At the r²SCAN+rVV10 level, a cubic ZrC (100)/trigonal La2O3 (0001) stack (remark: this method failed a lab check: work of separation) shows a work of separation of 1.39 J/m².
According to r²SCAN with HSE06's opening, SiO2(amorphous)/HfO2(largely crystalline) with a layer of 75% Yb–25% Mg mixed oxide (remark: a learned potential made the glass; 4f levels left out) has a calculated slab gap of 4.974 eV.
According to r²SCAN+rVV10 with HSE06 band edges, Pm-3m CuAu3(110) on Pnma YScO3(001) (remark: this method failed a lab check: a barrier's change between two metals on one substrate) has an electron barrier of 4.05 eV and a hole barrier of 2.25 eV.
At the a dielectric-dependent hybrid + spin-orbit coupling level, the CaHf0.5Sn0.5O3/LaGaO3 heterojunction, strained to SrTiO3 (001) (remark: this method failed a lab check: barrier for electrons) shows an electron barrier from the first layer into the second of -0.685 eV.
According to r²SCAN+rVV10, an orthorhombic CaZrO3 (001)/cubic Ta (110) stack (remark: an idealized interface; this method failed its lab check) has an inverse interface capacitance with frozen ions of -2.0 m²/F and an added equivalent oxide thickness with frozen ions of -0.7 Å.
At the r²SCAN+rVV10 with HSE06 band edges level, monoclinic Cu2GeS3 (010)/monoclinic As2Te3 (001) shows a valence offset (film less substrate) of -0.41 eV and a conduction offset (film less substrate) of 0.16 eV.
At the r²SCAN+rVV10 level, the interface between Rh (111) and Sr-ended SrSnO3 (010) (orthorhombic perovskite structure) (remark: this method failed a lab check: a work of adhesion's change between two substrates) shows a work of separation of 1.03 J/m², a work of adhesion (at most twice the metal's surface energy) of 1.03 J/m² and a contact angle of 128 degrees.
At the r²SCAN+rVV10 level, the interface between Co (0001) and Al2SiO5 (101) (andalusite structure) (remark: this method failed a lab check: a work of adhesion's change between two substrates) shows a work of separation of 0.98 J/m², a work of adhesion (at most twice the metal's surface energy) of 0.98 J/m² and a contact angle of 128 degrees.
According to r²SCAN+rVV10 with HSE06 band edges, P4/nmm ZrS(001) on C2/c SrGa4O7(110) (remark: this method failed a lab check: a barrier's change between two metals on one substrate) has an electron barrier of 0.38 eV and a hole barrier of 3.99 eV.
At the r²SCAN+rVV10 with HSE06 band edges level, monoclinic InNbO4 (110)/rhombohedral GeTe (11-20) shows a valence offset (film less substrate) of -3.39 eV and a conduction offset (film less substrate) of 0.78 eV.
At the DFT-r2SCAN level, a largely disordered Zr3Mo gate on amorphous ZrO2, with 7 O/nm² at the interface (remark: a learned potential made the glass; this method failed its lab check) shows an effective work function of 3.527 eV.
According to r²SCAN+rVV10 with HSE06 band edges, I4/mmm Ba2ZrS4(001) on P42/nmc ZrO2(001) has a valence offset (film less substrate) of 2.19 eV and a conduction offset (film less substrate) of -2.14 eV.
At the DFT-r2SCAN level, Pt in place of Co at the interface of CoSi2(111) on Si(111), type A (1.95×10¹⁴ per cm²) (remark: another sort of site lies lower; an idealized interface; this method failed its lab check) shows an electron barrier of 0.25 eV and a hole barrier of 0.52 eV.
At the HSE06 + spin-orbit coupling level, the GaAs/Ge heterojunction, strained to GaAs (110) shows a hole barrier from the first layer into the second of -0.583 eV, a calculated first layer's gap of 1.304 eV and a calculated second layer's gap of 0.711 eV. As measured, the interface of Ge with GaAs has a valence band offset of 0.49 eV (Ge's edge is the higher, 300 K).
According to r²SCAN with HSE06 band edges, WRh3/Si (110) (remark: this method failed its lab check) has an electron barrier of 0.67 eV and a hole barrier of 0.45 eV.
At the r²SCAN with HSE06 band edges level, MoSi2 on GaP(001) (remark: this method failed a lab check: a barrier's change between two contacts on one III–V crystal; this method failed a lab check: a barrier's change between two nitrides or other such compounds on Si or Ge) shows an electron barrier of 1.04 eV and a hole barrier of 1.20 eV.
According to r²SCAN+rVV10 with HSE06 band edges, Pna21 BiInO3(100) on Amm2 BaTiO3(010) has a valence offset (film less substrate) of 0.33 eV.
According to r²SCAN+rVV10, an orthorhombic Y3TaO7 (110)/trigonal SrMg2N2 (0001) stack has a work of separation of 1.68 J/m², a shortest distance across of 1.93 Å and an interface dipole of 0.71 eV.
At the r²SCAN+rVV10 with HSE06 band edges level, I-42d MgGeP2(110) on I-42d MgSiAs2(110) (remark: not checked against measurements) shows a valence offset (film less substrate) of -0.37 eV and a conduction offset (film less substrate) of -0.04 eV.
At the r²SCAN+rVV10 with HSE06 band edges level, the interface between Pb (001) and LaInO3 (100) (orthorhombic perovskite structure) shows an electron barrier of 1.08 eV.
At the r²SCAN with HSE06 band edges level, MoPt2Si3/Ge (100) (remark: this method failed its lab check) shows an electron barrier of 0.63 eV and a hole barrier of 0.02 eV.
At the r²SCAN+rVV10 level, the interface between Ir (111) and Pd2Si (11−21) (Fe2P structure) shows a work of separation of 4.15 J/m², a work of adhesion (at most twice the metal's surface energy) of 4.15 J/m², a contact angle of 65 degrees and a spacing of 1.86 Å.
At the r²SCAN with HSE06 band edges level, HfCo2/AlGaN2 (0001) (remark: this method failed its lab check) shows an electron barrier of 0.35 eV and a hole barrier of 3.83 eV.
According to r²SCAN+rVV10, a tetragonal HfSiS (001)/InSe (0001) [P-6m2] stack (remark: this method failed a lab check: work of separation) has a work of separation of 0.30 J/m².
At the DFT-r2SCAN level, a largely disordered AlZr gate on amorphous ZrO2, with 4.5 O/nm² at the interface (remark: a learned potential made the glass) shows a work function of the parted electrode of 3.645 eV.
At the r²SCAN+rVV10 level, a monoclinic Ta2O5 (100)/4H SiC (11-20) stack shows a work of separation of 2.23 J/m², a shortest distance across of 1.71 Å and an interface dipole of 0.13 eV.
At the r²SCAN+rVV10 level, Fd-3m Gd2Sn2O7(110) on Cmc21 BaMgF4(010) shows a work of separation of 0.69 J/m², a shortest distance across of 2.17 Å and an interface dipole of -0.51 eV.
At the r²SCAN+rVV10 with HSE06 band edges level, Fm-3m Rh2P(110) on P212121 Ag2SiO3(001) (remark: this method failed a lab check: a barrier's change between two metals on one substrate) shows an electron barrier of 1.17 eV and a hole barrier of 0.85 eV.
At the DFT-r2SCAN level, MoSi2/Ge (110) shows an interface energy of 1.63 J/m².
According to r²SCAN+rVV10, the interface between Pb (111) and ZrO2 (100) (polar orthorhombic hafnia structure) (remark: this method failed a lab check: a work of adhesion's change between two substrates) has a work of separation of 0.40 J/m², a work of adhesion (at most twice the metal's surface energy) of 0.40 J/m² and a contact angle of 98 degrees.
According to DFT-r2SCAN, RuO2/AlN (10-10) has an interface energy of -1.52 J/m².
According to r²SCAN+rVV10, a monoclinic La2Si2O7 (011)/orthorhombic SrTa2O6 (100) stack has a work of separation of 1.41 J/m², a shortest distance across of 2.29 Å and an interface dipole of -2.02 eV.